Q: What does PBEsol give for a neutral silicon vacancy (site 7 of 7) in monoclinic Si7C3 (space group Cm) (Si-rich case, periodic cell with 30 atoms) (remark: doubtful: it includes the strain energy of another functional's geometry)?
A: The defect formation energy is -0.78 eV.

Task: estimate the PBEsol result for orthorhombic Hf2GeN2O3 (space group Cmc21).
Answer: heat of formation -2.06 eV per atom

Q: What does LDA give for cubic Re3MoO12 (space group Im-3m)?
A: The unit-cell edge length a is 7.508 angstrom.

Q: What does PBE+D3 give for an isolated sheet of tetradymite-type Sb2SeTe2 (1L)?
A: The conduction band minimum below the vacuum level is 4.23 eV.

Task: estimate the PBE+D3(BJ) result for tellurium at the sulfur position (site 3 of 3) in trigonal W2S3Se (space group P3m1) (site fraction 1/12).
Answer: unit-cell edge length a 3.202 angstrom, unit cell dimension c 12.53 angstrom, average distance from the dopant site to its 3 nearest neighbors 2.704 angstrom and ΔV/V (per-atom volumes) 3.087 %

Q: What does LDA give for an isolated sheet of rhombohedral MnBi2Se2Te2 (space group R3m) (2-layer-thick film) (remark: doubtful)?
A: The IP is 5.42 eV.

Q: What does PBEsol give for a (10-10) slab of NiAs-type BiNi (7.1 Å thick layer)?
A: The near-Fermi-level density of states (DOS, window half-width ≈ 0.2 eV) is 0.926 states/eV per atom.

Task: estimate the optB88-vdW result for arsenic at the selenium position in rhombohedral GeSb2Se2Te2 (space group R-3m) (site fraction 1/8).
Answer: near-Fermi-level density of states (DOS, window half-width ≈ 0.4 eV) 0.307 states/eV per atom

Q: What does HSEsol give for a neutral sulfur antisite on the lead site in B1 lead sulfide (calculated in a cell of 32 atoms)?
A: The calculated energy gap between occupied and unoccupied states is 0.353 eV, the total spin moment per cell is 1.997 Bohr magnetons and the maximum site-projected spin moment is 0.622 Bohr magnetons.

Q: What does MACE-MPA-0 (machine-learned potential) give for a (110) slab of orthorhombic TiMnGa2 (space group Pmmm) (4.4 Å thick layer)?
A: The surface energy per unit area is 1.24 J/m2.

Task: estimate the SevenNet-0 (machine-learned potential) result for the (110) surface of ZrPtGe (space group F-43m) (10.8 Å film).
Answer: surface energy per unit area 1.29 J/m2

Task: estimate the MACE-MPA-0 (machine-learned potential) result for a neutral O vacancy (site 4 of 4) in Ta3NbN4O4 (space group Cm) (36-atom cell, from the pure elements).
Answer: defect formation energy 5.13 eV